DFT results

## h-BN-like bulk AlN (layers kept flat) with 50 cat.% Sc overall and alternating Sc-containing and Sc-free basal planes, stress-free, Al24Sc24N48 cell
LDA results
remark: not checked against measurements
energy relative to the wurtzite phase: 24.0 meV per formula unit

## La-substituted AlN in the zinc blende structure, with a La cation site fraction of 8.33%, stress-free, one quasi-random Al44La4N48 cell
r²SCAN+rVV10 results
remark: not checked against measurements
energy relative to the wurtzite phase: 53.3 meV per formula unit

## rock-salt GaN doped with 8.33 at.% In (cation basis), stress-free, one quasi-random Ga44In4N48 cell
PBEsol results
remark: the same calculation in r2SCAN+rVV10 missed its lab check
energy relative to the wurtzite phase: 831.4 meV per formula unit

## layered hexagonal (held flat) ZnO with Mg on 66.7% of the cation sites, stress-free, one quasi-random Mg32Zn16O48 cell
HSE06 on r²SCAN+rVV10 geometries results
remark: not checked against measurements
energy relative to the wurtzite phase: -7.6 meV per formula unit

## rock-salt GaN doped with 50 at.% In (cation basis), stress-free, one quasi-random Ga24In24N48 cell
r²SCAN+rVV10 results
remark: this method missed its lab check
energy relative to the wurtzite phase: 612.0 meV per formula unit

## Mg-Ta codoped zincblende AlN with 16.7% and 8.33% of the cations replaced, respectively, stress-free, one quasi-random Al36Mg8Ta4N48 cell
r2SCAN results
remark: not checked against measurements
energy relative to the wurtzite phase: 120.7 meV per formula unit

## AlN:Mg,Sn (4.17 and 4.17 cat%, respectively), layered hexagonal structure with the layers fixed flat, stress-free, one quasi-random Al44Mg2Sn2N48 cell
r2SCAN results
remark: not checked against measurements
energy relative to the wurtzite phase: 233.0 meV per formula unit

## planar-constrained hexagonal h-AlN with 20.8% of the cations replaced by B, stress-free, one quasi-random Al38B10N48 cell
r²SCAN+rVV10 results
remark: not checked against measurements
energy relative to the wurtzite phase: 319.5 meV per formula unit